Calculated properties

crystal; symmetry; system; method; remark; result
Al1 Ca2 La1 N1; No. 10; Zn_Al center, sublattice concentration 1/6; HSE06; -; substitution energy E_sub 0.3 eV
BaNCOI; Pnma; -; WC; -; computed bandgap 4.4 eV
Fe3 Ni8 Pt1; No. 10; Vac_Ni^{0} center (site 5 of 5), 24-atom supercell; PBEsol; -; "average DOS within approximately ±0.4 eV of the Fermi level 0.876 states/eV per atom; degree of spin polarisation around E_F -53.69 %; total spin moment per cell 27.77 μB; maximum site-projected spin moment 2.965 μB"
Ge1 Si1 Zr3; No. 12; Vac_Zr^{0} center (next to 2 Ge and 4 Si), 30-atom supercell; r²SCAN+SOC; -; average DOS within approximately ±0.4 eV of the Fermi level 0.683 states/eV per atom
Ga2 Mn2 S5; No. 164; Vac_S^{0} center (6-fold site), 36-atom supercell; r²SCAN+rVV10; not the ground state; "mean outward NN displacement Δr around the defect 0.016 Å; maximum host-atom displacement 0.097 Å"
Ta2Al; I41/amd; (001) surface, 12.9 Å film; r²SCAN+SOC; -; average DOS within approximately ±0.2 eV of the Fermi level 0.548 states/eV per atom
body-centered cubic Au; -; -; rSCAN; -; average DOS within approximately ±0.4 eV of the Fermi level 0.268 states/eV per atom
As1 C1 Ti2; No. 194; Al_As center, 25% Al-doped; r²SCAN; -; average DOS within approximately ±0.4 eV of the Fermi level 0.501 states/eV per atom
CuZnF5; C2/c; -; vdW-DF2; "not the ground state; doubtful: the moment doesn't fit the electron count, so bands are partly filled on this k-mesh"; "computed largest spacing between adjacent energy levels near the Fermi level 3.273 eV; computed energy separation between the highest filled and lowest empty states 0.000 eV"
Al3 Au1 Rh2 Zr3; No. 189; Au_Zr^{0} center, 27-atom supercell; HSEsol+SOC; -; average DOS within approximately ±0.4 eV of the Fermi level 0.358 states/eV per atom
Ni1 Rh4 Si2; No. 166; Al_Si center, sublattice concentration 1/8; PBEsol; -; "length of lattice vector a 4.033 Å; cell parameter along the c axis 19.71 Å; mean dopant-site bond length (CN = 8) 2.521 Å; volume change per atom 0.691 %"
SbSe2; R-3m; -; LDA; doubtful: it relaxed to a cell whose proportions differ from the given one's by over 8%; average DOS within approximately ±0.2 eV of the Fermi level 0.596 states/eV per atom